Calculated properties

Formula  System  Functional  Remark  Result
OH-terminated SiO2(101) (α-cristobalite, single silanols, 4.9 OH nm⁻²)  etch step (*O)2SiF2 + PF3(g) → (*O)SiF3 + *OPF2 (PF3 breaking the Si-O back bond; once the site has reacted with 1 HF), lateral cell size: 1.63 nm²  rev-vdW-DF2//r2SCAN+rVV10  r2SCAN+rVV10 missed its lab check on barriers  E_act (adsorbed reactants → TS) 1.81 eV; transition-state energy relative to the separated reactants 1.57 eV; reverse barrier 1.08 eV; overall activation energy (maximum energy increase from any state to any subsequent state) 1.81 eV
Si(111), with one H on each top Si atom  etch step (*Si)SiF3 + HF(g) + NH3(g) → *SiH + NH3(g) + SiF4(g) (HF breaking the last Si-Si back bond, with NH3 as the proton's relay; once the site has reacted with 2 HF), 1.15 nm² cell  r2SCAN+rVV10  this method missed its lab check on barriers  E(TS) − E(adsorbed state) 0.38 eV; transition-state energy relative to the separated reactants -0.57 eV; backward barrier from the adsorbed product state 1.59 eV; Ea,overall (largest rise from any state to a later one, incl. desorption) 0.43 eV